Formula & Symmetry & System & Functional & Remark & Result \\
\hline
HfF$_4$ (100) surface & - & reaction Hf(acac)2* + F* + Sn(acac)2(g) → Hf(acac)3* + SnF(acac)(g) at a top Hf atom (originally bonded to 6 F), 1.52 nm² cell & rev-vdW-DF2//r²SCAN+rVV10 & not checked against measurements; a state may be metastable & energy of reaction for ligand uptake 0.45 eV \\
free pair of neutral palladium and lanthanum atoms & - & lowest electronic state found, relative to the separate atoms & scalar-relativistic Hartree-Fock & not checked against measurements & two-body interaction energy at 0.35 Å separation 9419.3 eV; two-body interaction energy at 0.4 Å separation 6554.3 eV; two-body interaction energy at 0.45 Å separation 4729.7 eV; two-body interaction energy at 0.5 Å separation 3488.1 eV; two-body interaction energy at 0.6 Å separation 1951.1 eV; two-body interaction energy at 0.7 Å separation 1133.1 eV \\
MoSi2 & I4/mmm & C11b structure, under a constant hydrostatic pressure of 8 GPa, in tension along [100], other stresses relaxed, stress and strain counted from the hydrostatic state & DFT (r2SCAN) & - & interatomic distance for the most elongated Si–Si neighbor pair under 12.5% tensile strain 2.689 Å \\
α-quartz germanium(IV) oxide & P3$_1$21 & diffusion of interstitial H, path: the lowest for long-range travel, charge +1 & DFT-PBEsol & a rival form or path lies close; not checked against measurements & migration volume ΔV$_m$ = ∂E$_m$/∂P -2.8 Å³; strain derivative of the migration barrier for biaxial strain in the (001) plane (tensile positive) 15 meV/%; minimum strain derivative of the migration barrier over orientations, uniaxial stress along [100] (tensile strain positive) -15 meV/%; highest change in migration barrier per unit tensile strain over all orientations, uniaxial stress along [100] 27 meV/% \\